{"compound": "GaN", "system": "nearest-neighbor Li_Ga–B_Ga pair, charge -1, spin 1/2, about C1 symmetry, nucleus: N with 1 B at 1.65 Å and 3 Ga at 2.00 to 2.01 Å, 2.51 Å from the atom with the most spin", "method": "r2SCAN on HSE06 geometries", "quadrupole coupling eQVzz/h of ¹⁴N [MHz]": 0.89, "net spin on the atom (in its Voronoi cell) [electrons]": 0.083}
{"compound": "AlN", "system": "nearest-neighbor Zr_Al–C_N pair, charge +1, spin 1/2, about C3v symmetry, nucleus: N with 4 Al at 1.89 to 1.90 Å, 2.94 Å from the atom with the most spin, mean of 3 alike", "method": "PBEsol on HSE06 geometries", "remark": "the sign means little, as η is near 1", "quadrupole coupling eQVzz/h of ¹⁴N [MHz]": 0.30}